Calculated properties

At the harmonic transition-state theory on RPBE//rev-vdW-DF2 level, the elementary step Ir(CH2CHCH2)(CO)3* → Ir(CH2CCH2)(CO)3* + H* on NH-covered Ir(211) with 7.7 preadsorbed NH per nm² (surface cell area 1.82 nm²) (remark: the barrier may be far too high, as the path may not begin at the reactant's lowest pose; may be too fast, as any rise to the separated fragments isn't counted) shows a log10 of the probability of reaction per impinging gas molecule at 300 °C, provided the layer does not block it of -9.1.

At the harmonic transition-state theory on rev-vdW-DF2 level, the reaction Ru(acac)2(CO)2* → Ru(CH3C(O)CHC(CH2)O)(acac)(CO)2* + H* on Ru(10-15) precovered with 10.6 B per nm² (1.69 nm² cell, acac: acetylacetonate) (remark: this method missed its lab check on clean surfaces' barriers; the search may have missed a lower arrangement of the layer; may be too fast, as any rise to the separated fragments isn't counted) shows a log10 of the reactive sticking probability at 300 °C of 0.0.

At the harmonic transition-state theory on RPBE//rev-vdW-DF2 level, the reaction Ti(N(CH3)2)3(Cp)* → Ti(CH3NCH2)(N(CH3)2)2(Cp)* + H* on Si/Ti-terminated C54-TiSi2(131) (axes a < b < c) (remark: the barrier may be too low, as DFT didn't follow the whole path) shows a log10 of the reactive sticking probability at 300 °C of -19.6.

According to harmonic transition-state theory on optB88-vdW//rev-vdW-DF2, splitting of (CH3)2NNH2* into N(CH3)2* and NH2* on the (110) face of molybdenum with preadsorbed bromine at 5.3 × 10¹⁴ cm⁻² (surface cell area 1.12 nm²) (remark: the same calculation in rev-vdW-DF2 missed its lab check on clean surfaces' barriers; the layer rearranges into a higher form than its reference, and a lower one may exist; any barrier to entering the layer is left out; may be too fast, as any rise to the separated fragments isn't counted) has a log10 of the probability of reaction per impinging gas molecule at 300 °C, provided the layer does not block it of 0.0.